{"compound": "a-InGaZnO (In:Ga:Zn = 1:1:2)", "system": "O atom (bonded to 1 In, 1 Ga and 2 Zn; 3.08 Å from the defect) at an O vacancy holding two H (charge 0; as two H on metals; the missing O was bonded to 2 In and 2 Zn; nearest metals Zn at 1.8 Å, In at 2.2 Å, In at 2.4 Å, Zn at 2.6 Å and Ga at 3.3 Å)", "method": "r²SCAN", "remark": "such values missed their lab check; a learned potential made the glass", "quadrupole coupling C_Q of ¹⁷O [MHz]": -1.66, "field-gradient asymmetry η": 0.56}
{"compound": "amorphous In-Zn oxide (In:Zn = 2:1)", "system": "O atom (of a hydroxyl; neighbours Zn at 2.02 Å (which has 4 O), Zn at 2.09 Å (4 O), In at 2.33 Å (6 O); H at 0.967 Å; 0.97 Å from the defect) at interstitial H (charge +1; as a hydroxyl; nearest metals Zn at 2.4 Å, Zn at 2.5 Å, Zn at 2.5 Å, In at 2.8 Å and Zn at 2.9 Å)", "method": "r²SCAN", "remark": "such values missed their lab check; a learned potential made the glass", "quadrupole coupling C_Q of ¹⁷O [MHz]": -7.23, "field-gradient asymmetry η": 0.17}